Computed values

an O-site vacancy at the (010)-plane 180° domain wall in Pca2₁ orthorhombic HfO₂ (with the tetragonal pattern kept and the polar layers in register, at -1% biaxial strain across the polar axis, charge +2, defect at (0.25, 0.25, 0.25) of the non-polar parent's cell, 4-fold O site, one defect per 53 Å² of wall, wall moving with oxygen staying in its cation tetrahedron) was studied in HSE06 on r²SCAN+rVV10 geometries (remark: not checked against measurements; the wall slides freely from some places; uncorrected for its images' field, which can attract the wall), where its overall energy barrier for the domain wall to pass the defect, easier direction equals 1.017 eV and its overall DW propagation barrier across the defect site (harder direction) equals 1.019 eV.
the gas-phase dissociation CF3CH=CHCF3⁻ → CF3CHCCF3 + H⁻ (parent molecule: (E)-1,1,1,4,4,4-hexafluoro-2-butene) was studied in ωB97M-V//ωB97X-D3(BJ) (remark: not checked against measurements), where its 0 K dissociation energy equals 4.68 eV.
CH₃OH on (010)-oriented ScSi with a mixed Sc/Si terminating layer (crystal axes chosen so that c < a < b) was studied in rev-vdW-DF2 (remark: this method missed its lab check on binding energies; the program warned about an electronic state), where its Gibbs adsorption energy within the harmonic approximation at 200 °C and 10 Pa equals 0.21 eV, its Gibbs adsorption energy within the harmonic approximation at 300 °C and 10 Pa equals 0.43 eV and its Gibbs adsorption energy within the harmonic approximation at 400 °C and 10 Pa equals 0.66 eV.
the gas-phase dissociation RuO(OH)2⁻ → RuO(OH) + OH⁻ was studied in ωB97M-V//ωB97X-D3(BJ) (remark: not checked against measurements; a ground state's spin is unsure), where its 0 K dissociation energy equals 3.72 eV.
β-Ga₂O₃:Sn (C2/m) with [Sn] = 3.2×10²¹ cm⁻³ (8.33% of the Ga sites) (r2SCAN cell dimensions of the dopant-free crystal, periodic neutral dopants on 6-coordinate sites with O ligands, local point group m, spin-orbit effects excluded) was studied in r²SCAN (remark: the same calculation in HSE06 missed its lab check), where its calculated shift in band-gap energy when the undoped host is given as many electrons, balanced by a uniform positive background charge equals -0.043 eV, its shift of the absorption edge to higher energy in the dopant-free host with the same number of extra electrons in jellium equals 1.880 eV, its optical mass of the pristine host at the same free-electron density with compensating jellium equals 0.591 m_e and its Drude plasma frequency of the pristine host with the same electron concentration and a uniform compensating background equals 2.72 eV.
Within r²SCAN, zirconium-doped Pca2_1 HfO₂ (75% of cation sites) with the dopants filling neighbouring cation planes perpendicular to the polar c axis successively (no external stress, supercell composition Zr₂₄Hf₈O₆₄) (remark: not checked against measurements) is found to have an average high-frequency dielectric constant ε∞ of 4.96.
The etch reaction Mo(s) + 2 HCOOH(g) → Mo(HCOO)2(g) + H2(g) of solid molybdenum (Im-3m) was studied in r²SCAN+rVV10, where its overall reaction energy per atom removed equals 2.13 eV.
the gas-phase reaction BCl3 → BCl2 + Cl was studied in ωB97M(2)//PBE0-D3(BJ) (remark: not checked against measurements), where its enthalpy change for the reaction at 298 K equals 497.6 kJ mol⁻¹.